CrBiCa2O6 (Cmc2_1) | r²SCAN+U | bulk modulus: 73 GPa
MoInOF2 (P4/mmm) | r²SCAN+U | bulk modulus: 110 GPa